DFT results

rhombohedral lanthanum iron oxide (R-3c, #167) | HSE06 | computed lowest direct bandgap 3.73 eV
Ba2AuZnGe2 (P-6m2, #187) | r2SCAN | avg. Bader charge (Ba) 1.30 e | avg. Bader charge (Au) -0.93 e | avg. Bader charge (Zn) -0.10 e | avg. Bader charge (Ge) -0.79 e
RhCu6Zn (P-6m2) | r2SCAN | ε2 at 3 eV excluding the intraband (Drude) term 9.8 | ε2 at 5 eV excluding the intraband (Drude) term 6.3
BaRu2Sn2B (P4/mmm, #123) | r2SCAN | Vzz(Ba) -6.37 ×10²¹ V/m² | (Vxx − Vyy)/Vzz at the Ba site 0.00 | magnitude of CQ(Ba) 36.3 MHz | highest nuclear quadrupole resonance frequency of barium 18.2 MHz | Vzz(Ru) 3.96 ×10²¹ V/m² | (Vxx − Vyy)/Vzz at the Ru site 0.86
Mg2CuGa8 (P4/mmm) | r2SCAN | mean atoms-in-molecules (AIM) basin volume for Mg 6.2 Å^3 | mean atoms-in-molecules (AIM) basin volume for Cu 14.3 Å^3 | mean atoms-in-molecules (AIM) basin volume for Ga 20.5 Å^3
CrZrO4 (P1, #1) | r²SCAN+U | bulk/shear modulus ratio 2.55 | longitudinal sound velocity 7.80 km/s | transverse speed of sound 3.96 km/s | average sound velocity 4.44 km/s | Debye temperature θD 592 K | minimal lattice thermal conductivity (k_min) 1.8 W/m-K
CaRhPd2Ga4 (R-3m, #166) | r2SCAN | Ga 4p orbital occupancy per atom 2.2 | EF-referenced center of mass of the occupied Ga 4p partial DOS -3.42 eV
K2YbMgP2 (P-4m2, #115) | r²SCAN+rVV10 | effective mass of electrons in the (001) plane 0.46 m_0 | me*[001] 0.58 m_0